{"formula": "Tl2MgSiO4", "sg": "Pc", "case": "nitrogen substitutional on oxygen (NO)", "xc": "r2SCAN, against HSE06's band edges", "defect's donor level, below the conduction-band bottom [eV]": 2.80, "dopant acceptor level above the valence-band top [eV]": 1.48, "defect's deepest level, from the nearer band edge [eV]": 1.48}
{"formula": "Sr5Ir6Zn6", "sg": "I4/mmm", "xc": "a learned potential, on a structure that the potential relaxed and DFT didn't", "volume by a learned potential, on a structure that it relaxed and DFT didn't [Å³ per atom]": 21.71, "formation energy by a learned potential, on a structure that it relaxed and DFT didn't [eV per atom]": -0.176, "energy above rivals by a learned potential, on a structure that it relaxed and DFT didn't [meV per atom]": 106}
{"formula": "ordered W0.5Mo0.5O3", "sg": "P-43m", "case": "ion: O, by: vacancy, directions: 1", "xc": "HSE06 (on a learned potential's structures, which DFT didn't relax again where its forces were small, with any size correction from that potential's own relaxations, and in HSE06's lattice)", "migration barrier for O by vacancies along the easiest path, by HSE06 [eV]": 0.27}
{"formula": "barium hexafluorotitanate", "sg": "R-3", "xc": "r2SCAN meta-GGA", "volume [Å³/atom]": 14}